We ran PBEsol on NiRuMo₂ (Pmm2, orthorhombic) and found that its lowest zone-center optical phonon frequency (negative if imaginary) is 72.53 cm⁻¹, its EPC constant λ is 0.868 and its electron mean free path at room temperature is 2.753 nm.
When InZrTi (P6₃/mmc, hexagonal) is calculated with HSE06, the lowest zone-center optical phonon frequency (negative if imaginary) is 86.25 cm⁻¹.
When Bi₂RbNaO₄ (C2, monoclinic) is calculated with r2SCAN, the lowest zone-center optical phonon frequency (negative if imaginary) is 61.51 cm⁻¹, the average electronic part of the relative permittivity is 3.686 and the polarization-averaged long-wavelength refractive index is 1.920.
We ran r2SCAN on Ba3Sc4O9 (R-3) (+1.5% biaxial strain in the (11-20) plane) and found that its lowest zone-center optical phonon frequency (negative if imaginary) is 49.12 cm⁻¹, its average electronic part of the relative permittivity is 4.307 and its polarization-averaged long-wavelength refractive index is 2.075.
When Zn₂AuBa (R3̄m, rhombohedral) is calculated with MACE-MPA-0 (machine-learned potential), the lowest zone-center optical phonon frequency (negative if imaginary) is 10.04 cm⁻¹.
When Ag2BiGaS4 (I-4) (on the lattice of Ag2BiGaSe4) is calculated with MACE-MPA-0 (machine-learned potential), the lowest zone-center optical phonon frequency (negative if imaginary) is 33.27 cm⁻¹.
When CuCo₃Ti₄ (Pmmm, orthorhombic) (under +3% shear between [100] and [010]) is calculated with PBEsol, the lowest zone-center optical phonon frequency (negative if imaginary) is -43.75 cm⁻¹.
When GaIn₃Se₃S (Cm, monoclinic) (at 4 GPa) is calculated with HSE06+D3(BJ), the lowest zone-center optical phonon frequency (negative if imaginary) is 45.25 cm⁻¹.
When ZnTeO₄ (P2/c, monoclinic) (at 4 GPa) is calculated with HSE06, the lowest zone-center optical phonon frequency (negative if imaginary) is 119.5 cm⁻¹.
When KAlSnO4 (I-4) is calculated with SevenNet-0+D3(BJ) (machine-learned potential), the lowest zone-center optical phonon frequency (negative if imaginary) is 91.01 cm⁻¹.
When Al₅P₃AsSb (R3m, rhombohedral) (using the Ga₅P₃AsSb cell parameters) is calculated with r2SCAN, the lowest zone-center optical phonon frequency (negative if imaginary) is 50.30 cm⁻¹.
We ran rVV10 on HfZr2S6 (R-3) and found that its lowest zone-center optical phonon frequency (negative if imaginary) is 55.69 cm⁻¹.
When L10 PtCo is calculated with BEEF-vdW, the lowest zone-center optical phonon frequency (negative if imaginary) is 149.9 cm⁻¹.
When CaAgAsS₄ (I4̄, tetragonal) is calculated with MACE-MPA-0 (machine-learned potential), the lowest zone-center optical phonon frequency (negative if imaginary) is 48.76 cm⁻¹.
When Cd₅ZnNi₄Pd₂ (I4/mmm, tetragonal) (at 3 GPa) is calculated with PBEsol, the lowest zone-center optical phonon frequency (negative if imaginary) is 78.61 cm⁻¹.
We ran HSE06 on KRhSe2 (R3m) and found that its lowest zone-center optical phonon frequency (negative if imaginary) is 97.50 cm⁻¹.
We ran PET-OMat-S (machine-learned potential) on ordered ErP₀.₂₅Sb₀.₇₅ (Cmmm, orthorhombic) and found that its lowest zone-center optical phonon frequency (negative if imaginary) is 55.93 cm⁻¹.
When AlGa2As2Sb (P3m1) is calculated with PET-OMat-S (machine-learned potential), the lowest zone-center optical phonon frequency (negative if imaginary) is 47.44 cm⁻¹, the orientation-averaged phonon thermal conductivity at room temperature is 17.18 W m-1 K-1, the lattice thermal conductivity κ_⊥ (normal to c) at room temperature is 18.38 W m-1 K-1, the c-axis lattice thermal conductivity at room temperature is 14.78 W m-1 K-1 and the lattice thermal conductivity (κ_xx + κ_yy + κ_zz)/3 at room temperature with one isotope per element is 17.46 W m-1 K-1.
We ran HSE06 on zircon-type bismuth vanadate and found that its lowest zone-center optical phonon frequency (negative if imaginary) is 56.71 cm⁻¹.
We ran HSE06+D3 on LuSbI₆ (C2, monoclinic) and found that its lowest zone-center optical phonon frequency (negative if imaginary) is 32.82 cm⁻¹.
When GaNiO₃ (P6₃/mmc, hexagonal) (biaxially strained by +0.5% in the (112̄0) plane) is calculated with SevenNet-0 (machine-learned potential), the lowest zone-center optical phonon frequency (negative if imaginary) is 61.11 cm⁻¹.
We ran r2SCAN on ZnCuTi₄ (P4/mmm, tetragonal) and found that its lowest zone-center optical phonon frequency (negative if imaginary) is 116.5 cm⁻¹.
When NiV₂ (Fmmm, orthorhombic) (biaxially strained by +2% in the (010) plane) is calculated with HSE06, the lowest zone-center optical phonon frequency (negative if imaginary) is 122.1 cm⁻¹.
We ran SG4 on Mg5ZnTe6 (P-31m) (+2% uniaxial strain along [0001]) and found that its lowest zone-center optical phonon frequency (negative if imaginary) is 50.19 cm⁻¹.
We ran r2SCAN on Al6PAs5 (C222) (+1.5% biaxial strain in the (001) plane) and found that its lowest zone-center optical phonon frequency (negative if imaginary) is 100.9 cm⁻¹, its orientation-averaged phonon thermal conductivity at room temperature is 52.37 W m-1 K-1 and its lattice thermal conductivity (κ_xx + κ_yy + κ_zz)/3 at room temperature with one isotope per element is 52.37 W m-1 K-1.
We ran r2SCAN on Li₅PS (P4/mmm, tetragonal) and found that its lowest zone-center optical phonon frequency (negative if imaginary) is 161.6 cm⁻¹, its average electronic part of the relative permittivity is 5.191, its polarization-averaged long-wavelength refractive index is 2.279 and its n_e − n_o is -0.019.
We ran PBEsol on Al2B6N5P3 (P3m1) and found that its lowest zone-center optical phonon frequency (negative if imaginary) is 88.00 cm⁻¹.
We ran BLYP on Co₂LuGe₂ (I4/mmm, tetragonal) and found that its lowest zone-center optical phonon frequency (negative if imaginary) is 82.70 cm⁻¹.
We ran MACE-MPA-0 (machine-learned potential) on AcLuS3 (Cmcm) and found that its lowest zone-center optical phonon frequency (negative if imaginary) is 50.75 cm⁻¹.
When FeYB₂O₆ (R3̄, rhombohedral) is calculated with PBEsol (remark: not the ground state), the lowest zone-center optical phonon frequency (negative if imaginary) is 131.7 cm⁻¹.
When ZnHg₂MgTe₄ (R3m, rhombohedral) is calculated with MACE-MPA-0 (machine-learned potential), the lowest zone-center optical phonon frequency (negative if imaginary) is 21.94 cm⁻¹.
We ran PBEsol on PbIn₂HgCl₄ (C2/m, monoclinic) and found that its lowest zone-center optical phonon frequency (negative if imaginary) is 18.69 cm⁻¹.